compound; system; functional; remark; result
AlP (F-43m) at a substitutional Sn doping level of 3.8×10²⁰ cm⁻³ (Al-site dopant fraction x = 1.56%); periodic arrangement of neutral dopant atoms, cell size and shape as in the undoped r2SCAN bulk; DFT (r2SCAN); not checked against measurements; spin-orbit-induced change in the band-filling energy EF − Ec of the undoped host at equivalent rigid-band electron doping 0.000 eV
BP (F-43m) with Si on 3.12% of the B sites (1.3×10²¹ cm⁻³); periodic array of neutral dopants, at the undoped r2SCAN lattice; DFT (r2SCAN); not checked against measurements; spin-orbit-induced change in the band-filling energy EF − Ec of the undoped host at equivalent rigid-band electron doping 0.000 eV
GaAlAs2:Cd (P-4m2, [Cd] = 6.8×10²⁰ cm⁻³, 6.25% of Al sites); neutral dopants arranged periodically in an ordered alloy, cell fixed to the undoped r2SCAN cell; DFT (r2SCAN); not checked against measurements; change in the Fermi level's distance below the VBM on including SOC (rigid bands of the undoped host holding as many holes) 0.087 eV
F-43m BAs with [Be_B] = 1.1×10²¹ cm⁻³ (3.12% of B sites); periodic arrangement of neutral dopant atoms, cell size and shape as in the undoped r2SCAN bulk; DFT (r2SCAN); not checked against measurements; change in the Fermi level's distance below the VBM on including SOC (rigid bands of the undoped host holding as many holes) 0.064 eV
BAs (F-43m) at a substitutional Te doping level of 5.7×10²⁰ cm⁻³ (As-site dopant fraction x = 1.56%); periodic arrangement of neutral dopant atoms, cell size and shape as in the undoped r2SCAN bulk; DFT (r2SCAN); not checked against measurements; spin-orbit-induced change in the band-filling energy EF − Ec of the undoped host at equivalent rigid-band electron doping -0.001 eV
F-43m AlSb with [C_Sb] = 1.1×10²¹ cm⁻³ (6.25% of Sb sites); periodically repeated neutral impurities, r2SCAN+rVV10 lattice of the pure host; DFT (r2SCAN); not checked against measurements; change in the Fermi level's distance below the VBM on including SOC (rigid bands of the undoped host holding as many holes) 0.159 eV
Br-doped γ-InSe (space group R3m), 2% Br on the Se sublattice, 3.4×10²⁰ cm⁻³; bulk layered crystal, periodic array of neutral dopants, site beside 3 In (in its layer's upper half, along z), at the undoped r2SCAN+rVV10 lattice, site symmetry 3m; r2SCAN on r2SCAN+rVV10 geometries; "not checked against measurements; another form is close in energy, and other methods may prefer it"; spin-orbit-induced change in the band-filling energy EF − Ec of the undoped host at equivalent rigid-band electron doping -0.003 eV
AlP (F-43m) at a substitutional Sn doping level of 7.6×10²⁰ cm⁻³ (Al-site dopant fraction x = 3.12%); periodic arrangement of neutral dopant atoms, cell size and shape as in the undoped r2SCAN bulk; DFT (r2SCAN); not checked against measurements; spin-orbit-induced change in the band-filling energy EF − Ec of the undoped host at equivalent rigid-band electron doping 0.000 eV